Calculated properties

RbBrO3 [R3m], wavelength: 1064 by at 1064 nm, r2SCAN carried to HSE06's gap by Miller's rule → effective nonlinear optical coefficient at 1064 nm maximized over phase-matching directions 1.08 pm/V, nonlinear optical figure of merit d²/n³ for phase matching at 1064 nm 0.263 pm²/V², powder d_eff (λ = 1064 nm) 1.62 pm/V, d_max at 1064 nm for E(2ω) ∥ E(ω) 2.09 pm/V
rhombohedral K1 Na1 O3 Te1 [R3c], wavelength: 1064 by at 1064 nm, r2SCAN carried to HSE06's gap by Miller's rule → effective nonlinear optical coefficient at 1064 nm maximized over phase-matching directions 3.60 pm/V, nonlinear optical figure of merit d²/n³ for phase matching at 1064 nm 2.723 pm²/V², powder d_eff (λ = 1064 nm) 3.95 pm/V, d_max at 1064 nm for E(2ω) ∥ E(ω) 5.27 pm/V
AgZnAlO3 [R3m], wavelength: 1064 by at 1064 nm, r2SCAN carried to HSE06's gap by Miller's rule → effective nonlinear optical coefficient at 1064 nm maximized over phase-matching directions 0.00 pm/V, nonlinear optical figure of merit d²/n³ for phase matching at 1064 nm 0.00 pm²/V², powder d_eff (λ = 1064 nm) 3.80 pm/V, d_max at 1064 nm for E(2ω) ∥ E(ω) 5.71 pm/V
rhombohedral I1 O3 Rb1 [R3m], wavelength: 1064 by at 1064 nm, r2SCAN carried to HSE06's gap by Miller's rule → effective nonlinear optical coefficient at 1064 nm maximized over phase-matching directions 6.58 pm/V, nonlinear optical figure of merit d²/n³ for phase matching at 1064 nm 7.204 pm²/V², powder d_eff (λ = 1064 nm) 7.47 pm/V, d_max at 1064 nm for E(2ω) ∥ E(ω) 10.03 pm/V